A (100) surface slab of AgCu<sub>2</sub>Sn (roughly 9 angstroms thick, using the ordered phase's crystallographic axes) was studied in DFT (PBE), where its average DOS within approximately ±0.2 eV of the Fermi level equals 0.298 states/eV per atom.